Simulation summary

formula & space group & system & lab value & theory & remark & formation energy from the elements [eV/atom] \\
\hline
tetragonal Si$_5$GeN$_8$ & I-4, No. 82 & - & - & LDA & - & -1.25 \\
trigonal Sn$_4$S$_4$Te$_3$Se & P3m1, No. 156 & 2D slab, number of layers: 1 & - & PBEsol+D3 & - & -0.20 \\
orthorhombic LaScO3 & Pnma & - & - & r2SCAN+D3(BJ) & - & -3.89 \\
Cs$_2$AgSbCl$_6$ double perovskite & Fm-3m, No. 225 & - & - & PBEsol+D3 & - & -1.70 \\
ScAlIn2O6 & R3 & - & - & r²SCAN & doubtful: it includes the strain energy of another functional's geometry & -2.69 \\
LaY3Se4 & Pm-3m & - & - & LDA & - & -1.91 \\
rhombohedral AuInSe$_2$ & R3m, No. 160 & - & - & PET-OMAD-S (machine-learned potential) & - & -0.22 \\
SnGeSi & C2/m & - & - & PW91 & doubtful: it includes the strain energy of another functional's geometry & 0.08 \\
L12 Ag3Au & Pm-3m & - & - & MACE-MPA-0 (machine-learned potential) & - & -0.04 \\
trigonal Ti$_4$Al$_2$CN & P-3m1, No. 164 & - & - & PET-OMat-S (machine-learned potential) & - & -0.97 \\
Cs4Na3LiSi2O8 & P1 & - & - & GGA-PBE & - & -2.04 \\
triclinic Hf$_3$ZrO$_8$ & P1, No. 1 & - & - & SevenNet-0 (machine-learned potential) & - & -3.54 \\
cubic SrCl$_2$ & - & - & formation enthalpy -828.9 kJ/mol (cubic, 298 K) & r²SCAN & - & -2.86 \\
wurtzite AlN & P63mc & - & formation enthalpy -318.6 kJ/mol (hexagonal) & PBEsol+D3(BJ) & doubtful: it includes the strain energy of another functional's geometry & -1.58 \\
thortveitite-type Y$_2$Si$_2$O$_7$ & - & - & - & GGA-PBEsol & - & -3.33 \\
monoclinic Fe$_2$Ni$_4$LiZnAl$_4$ & Pm, No. 6 & - & - & GGA-PBE & - & -0.37 \\
orthorhombic MgHg$_3$ZnTe$_5$ & Imm2, No. 44 & - & - & GGA-PBEsol & - & -0.31 \\
rhombohedral LiBiO$_3$ & R-3c, No. 167 & - & - & GGA-PBEsol & - & -1.25 \\
orthorhombic LaAu & Cmcm, No. 63 & - & - & vdW-DF & - & -0.86 \\
corundum-type In$_2$O$_3$ & - & - & formation enthalpy -1.9193 eV/atom (α, 298 K) & r2SCAN+D4 & doubtful: it includes the strain energy of another functional's geometry & -1.87 \\
tetragonal CoNiCu & I4mm, No. 107 & - & - & GGA-PBEsol & - & 0.06 \\
monoclinic SiCO$_4$ & Cc, No. 9 & - & - & PBE+D3 & doubtful: it includes the strain energy of another functional's geometry & -1.74 \\
orthorhombic IrPtSi$_2$ & Pmc2$_1$, No. 26 & - & - & rev-vdW-DF2 & doubtful: it includes the strain energy of another functional's geometry & -0.70 \\
orthorhombic In$_4$Al$_2$B$_2$Sb$_3$As$_5$ & Amm2, No. 38 & - & - & GGA-PBEsol & doubtful: it includes the strain energy of another functional's geometry & 0.03 \\